First-principles data

Formula	System	Functional	Remark	XPS chemical shift of Co 2p3/2 from the substrate component [eV]
bare CoSi$_2$(111) slab whose topmost trilayer is Si–Co–Si	surface Co atom (bonded to 7 Si, and to Zr of the adsorbate; 0.4 Å below the adsorbate-free surface's top heavy atom) beside intact adsorbed ZrCl4, surface coverage 0.91 nm⁻²	RPBE ΔSCF on r²SCAN+rVV10 geometries	its lab check passed, but had no case like this; at best metastable, as a reacted form is lower	0.14
bare Co(0001)	surface Co atom (bonded to 9 Co, and to S of the adsorbate; level with the adsorbate-free surface's top heavy atom) beside reacted thiophene (rearranged), coverage 1.19 per nm²	RPBE ΔSCF on r²SCAN+rVV10 geometries	its lab check passed, but had no case like this; other products may be lower; about the mean of a spin-split line	-0.05